{"formula": "ZrTaP", "sg": "P-62m", "xc": "DFT (LDA)", "volume [Å³ per atom]": 16.2}